{"compound": "Mg₆Cd₂Zn₄Te₃S₉", "space_group": "Pm", "method": "MACE-MPA-0 (machine-learned potential)", "mixing enthalpy with respect to R3m Mg₃CdZn₂S₆ and R3m Mg₃CdZn₂Te₆ [meV atom⁻¹]": 74.95}